DFT results

| compound | space group | case | theory | remark | total (electronic + ionic) dielectric constant |
|---|---|---|---|---|---|
| Sn3Pb5O12 | P1 | -0.5% biaxial strain in the (001) plane | DFT-PBEsol | doubtful: the cell may not be fully relaxed | 26.8 |